Computed values

## vacancy of Se in free-standing monolayer WSe2 (2H) under 2% biaxial compression
dielectric-dependent range-separated hybrid r2SCAN results
equilibrium charge state at midgap: 0.00 e
highest stable charge state: 0.00 e
most negative thermodynamically stable charge: -1 e

## Te-site H in free-standing 2H-MoTe₂ single layer
HSE06 hybrid DFT results
equilibrium charge state at midgap: 0.00 e
highest stable charge state: 1 e
most negative thermodynamically stable charge: -1 e

## substitutional defect O_Cl in an unsupported BiOCl sheet one monolayer thick
HSE06 hybrid DFT results
equilibrium charge state at midgap: -1 e
highest stable charge state: 2 e
most negative thermodynamically stable charge: -1 e

## free-standing single layer of 1T-ZrS₂ with one adsorbed potassium atom
HSE06 hybrid DFT results
equilibrium charge state at midgap: 1 e
highest stable charge state: 1 e
most negative thermodynamically stable charge: 0.00 e

## free-standing single layer of 1T-HfSe₂ with one adsorbed antimony atom
dielectric-dependent range-separated hybrid r2SCAN results
equilibrium charge state at midgap: 1 e
highest stable charge state: 2 e
most negative thermodynamically stable charge: -1 e

## atomic titanium adsorbed on a freestanding buckled honeycomb monolayer of antimony
dielectric-dependent range-separated hybrid r2SCAN results
equilibrium charge state at midgap: 0.00 e
highest stable charge state: 1 e
most negative thermodynamically stable charge: -1 e

## V atom occupying the tungsten site next to adsorbed atomic hydrogen in a single 2H-WS₂ layer in vacuum
HSE06 hybrid DFT results
equilibrium charge state at midgap: 0.00 e
highest stable charge state: 0.00 e
most negative thermodynamically stable charge: -1 e

## N on Si's site in free-standing monolayer WSi2N4
dielectric-dependent range-separated hybrid r2SCAN results
remark: a further charge may be stable
equilibrium charge state at midgap: -1 e
highest stable charge state: 0.00 e
most negative thermodynamically stable charge: -2 e

## Ge on Se's site in free-standing monolayer 1T-PtSe2
r2SCAN+rVV10 results
equilibrium charge state at midgap: 0.00 e

## W-site Zr in free-standing 2H-WTe₂ single layer
dielectric-dependent range-separated hybrid r2SCAN results
equilibrium charge state at midgap: -1 e
highest stable charge state: 1 e
most negative thermodynamically stable charge: -2 e

## Sb adatom on free-standing monolayer phosphorene
dielectric-dependent range-separated hybrid r2SCAN results
equilibrium charge state at midgap: 0.00 e
highest stable charge state: 1 e
most negative thermodynamically stable charge: -1 e

## Ni adatom on free-standing monolayer GaS
HSE06 hybrid DFT results
equilibrium charge state at midgap: 0.00 e
highest stable charge state: 1 e
most negative thermodynamically stable charge: -1 e

## free-standing ML GaTe containing a same-plane V_TeV_Te divacancy
dielectric-dependent range-separated hybrid r2SCAN results
equilibrium charge state at midgap: 0.00 e
highest stable charge state: 2 e
most negative thermodynamically stable charge: -2 e

## substitutional point defect In_N in an unsupported h-BN monolayer
r2SCAN+rVV10 results
remark: a further charge may be stable
equilibrium charge state at midgap: 0.00 e

## Re on the W sublattice in 2D Janus WSSe (2H, free-standing monolayer)
HSE06 hybrid DFT results
remark: a charge is only barely stable
equilibrium charge state at midgap: 1 e
highest stable charge state: 1 e
most negative thermodynamically stable charge: -1 e

## N replacing one S atom in isolated 1L puckered SnS
HSE06 hybrid DFT results
equilibrium charge state at midgap: -1 e
highest stable charge state: 1 e
most negative thermodynamically stable charge: -1 e